Computed values

crystal & space group & system & functional & remark & result \\
\hline
YAgSSe & R-3m & P substituting for S, 1 in 8 & PBEsol & doubtful: the moment doesn't fit the electron count, so bands are partly filled on this k-mesh & net spin moment of the cell 0.778 μB; largest spin moment on one atom 0.233 μB \\
alpha-quartz silica & - & sodium-for-silicon substitution ($\mathrm{Na_{Si}}$), site fraction 1/9 & PBEsol & - & net spin moment of the cell 1 μB; largest spin moment on one atom 0.379 μB \\
orthorhombic barium orthosilicate & Pnma & antimony-for-silicon substitution ($\mathrm{Sb_{Si}}$), site fraction 1/4 & LDA & - & net spin moment of the cell 1 μB; largest spin moment on one atom 0.159 μB \\
In$_{7}$P$_{2}$As$_{4}$Sb & R3m & neutral vacancy on the indium sublattice ($\mathrm{V_{In}}$) (site 1 of 7), 42-atom simulation cell & r2SCAN+D4 & doubtful: the moment doesn't fit the electron count, so bands are partly filled on this k-mesh & net spin moment of the cell 1.802 μB; largest spin moment on one atom 0.373 μB \\
BaHfAs$_{2}$O$_{8}$ & P$\bar{3}$ & germanium-for-arsenic substitution ($\mathrm{Ge_{As}}$), site fraction 1/6 & WC & - & net spin moment of the cell 1 μB; largest spin moment on one atom 0.521 μB \\
Ag3TaSSe3 & R3m & Pb substituting for Ag, 1 in 12 & r2SCAN & - & net spin moment of the cell 1 μB; largest spin moment on one atom 0.220 μB \\
NaBa2Ni3O6 & Fmmm & neutral Na interstitial, 24-atom cell & AK13 & - & net spin moment of the cell 1.001 μB; largest spin moment on one atom 0.288 μB \\
fluorite calcium fluoride & - & hafnium-for-calcium substitution ($\mathrm{Hf_{Ca}}$), site fraction 1/8 & PBEsol & - & net spin moment of the cell 1.926 μB \\
BeCd4Se5 & I-4 & P substituting for Se (next to 4 Cd), 1 in 15 & TASK & doubtful: the moment doesn't fit the electron count, so bands are partly filled on this k-mesh & net spin moment of the cell 0.787 μB; largest spin moment on one atom 0.146 μB \\
TlCrF$_{6}$ & R$\bar{3}$ & neutral xenon at an interstitial site ($\mathrm{Xe_{i}}$), 32-atom simulation cell & PBEsol & - & net spin moment of the cell 11.93 μB; largest spin moment on one atom 2.658 μB \\
Cs$_{2}$Sr$_{2}$AsSb & P4mm & neutral vacancy on the cesium sublattice ($\mathrm{V_{Cs}}$) (9-fold site), 24-atom simulation cell & HSE06 & - & net spin moment of the cell 1 μB; largest spin moment on one atom 0.104 μB \\
Ba$_{2}$UCoO$_{6}$ & Fm$\bar{3}$m & silver-for-cobalt substitution ($\mathrm{Ag_{Co}}$), site fraction 1/4 & PBEsol+U & - & net spin moment of the cell 9.978 μB; largest spin moment on one atom 2.570 μB \\
Sr$_{4}$Fe$_{3}$IrSi$_{4}$ & P$\bar{4}$m2 & neutral vacancy on the silicon sublattice ($\mathrm{V_{Si}}$) (next to 4 Fe), 24-atom simulation cell & PBEsol & doubtful & net spin moment of the cell 4.421 μB \\
ScSi2TaO8 & I-4 & Zr substituting for Sc, 1 in 4 & PBEsol & - & net spin moment of the cell 1 μB; largest spin moment on one atom 0.127 μB \\
Ga$_{5}$AlP$_{5}$Sb & Pmm2 & neutral gallium antisite on the phosphorus site ($\mathrm{Ga_{P}}$) (site 2 of 5), 24-atom simulation cell & r2SCAN+D4 & doubtful & net spin moment of the cell 0.403 μB; largest spin moment on one atom 0.079 μB \\
UWB$_{4}$ & Cmmm & zirconium-for-uranium substitution ($\mathrm{Zr_{U}}$), site fraction 1/4 & r2SCAN & doubtful & net spin moment of the cell 5.18 μB \\